{"compound": "reaction Ru(MeCp)* + O* → Ru(cyclo[C(CH2)CHCHCHCH])* + OH* on Ru(0001)", "method": "RPBE//rev-vdW-DF2", "remark": "this method puts whole depositions too far uphill", "energy change of the surface reaction, each species adsorbed on its own [eV]": 1.14}
{"compound": "reaction of adsorbed Al(CH3)3 with adsorbed MoOF4 to form adsorbed Al(CH3)3F and MoOF3 on Mo(110)", "method": "RPBE//rev-vdW-DF2", "remark": "this method puts whole depositions too far uphill", "energy change of the surface reaction, each species adsorbed on its own [eV]": -0.82}
{"compound": "the reaction C2H2* → 2 CH* on Rh(111) precovered with 4.0 I per nm²", "system": "1.01 nm² cell", "method": "optB88-vdW//rev-vdW-DF2", "remark": "not checked against measurements", "energy change of the surface reaction, each species adsorbed on its own [eV]": -0.40}
{"compound": "clean tungsten (110) surface", "system": "reaction Ru(C6H6)(chd) → C12H13Ru* + H* (by C-H scission; Ru(C6H6)(chd) = (benzene)(1,3-cyclohexadiene)ruthenium), cell footprint 1.13 nm²", "method": "RPBE//r²SCAN+rVV10", "remark": "not checked against measurements", "reaction energy from the separated reactants to the adsorbed products, with the surface annealed [eV]": -2.19}
{"compound": "non-crystalline SiO2 with 4.1 surface OH groups per square nanometer", "system": "reaction Ru(tmm)(CO)3 → Ru(tmm)(CO)2* + CO (Ru(tmm)(CO)3 = tricarbonyl(trimethylenemethane)ruthenium) at a full inhibitor layer of 2,2,6,6-tetramethyl-3,5-heptanedione (enol) (bound by Hthd + OH* → C11H19O2* + H2O; 1.4 per nm²), cell footprint 1.45 nm²", "method": "ωB97M-V//r²SCAN+rVV10", "remark": "not checked against measurements; one patch of a glass that a learned potential made; the reference layer relaxed to a lower form; the separated products may be too high; the slab has a lower form", "E(separated products) − E(separated reactants) [eV]": 0.93}